Calculations on InPt2 [No. 194] with DFT-PBE yield a formation energy per atom of -0.33 eV atom⁻¹.

Calculations on Na2GeN2 [No. 122] with DFT-HSE06 yield a formation energy per atom of -0.09 eV atom⁻¹.

With DFT-PBE, we obtain for LaCeOs4B4 [F222] a formation energy per atom of -0.45 eV atom⁻¹.

Calculations on Ti2Cu2In [I4/mmm] (no spin) with DFT-r2SCAN yield a formation energy per atom of -0.12 eV atom⁻¹.

Calculations on AgAsS2 [No. 9] with DFT-PBE yield a formation energy per atom of -0.10 eV atom⁻¹.

With DFT-HSE06, we obtain for BiCaKF6 [No. 174] a formation energy per atom of -3.08 eV atom⁻¹.

With DFT-r2SCAN, we obtain for CuTi4LiAs2 [No. 140] a formation energy per atom of -0.64 eV atom⁻¹.

Calculations on Sb2O3 [Imm2] with DFT-PBE yield a formation energy per atom of -1.28 eV atom⁻¹. Experiment gives Sb2O3 (phase not stated) a formation enthalpy of -708.8 kJ/mol, or -1.469 eV/atom (298 K).

Calculations on Ag4Cu2Ba3Ge6 [No. 139] with DFT-r2SCAN yield a formation energy per atom of -0.34 eV atom⁻¹.

Calculations on Nb2InB2 [P4/mbm] with DFT-r2SCAN yield a formation energy per atom of -0.22 eV atom⁻¹.

Calculations on BiLuO2Cl2 [No. 38] with r2SCAN+rVV10 yield a formation energy per atom of -2.40 eV atom⁻¹.

Calculations on Pt6YbTmB2 [No. 99] with DFT-PBE yield a formation energy per atom of -0.86 eV atom⁻¹.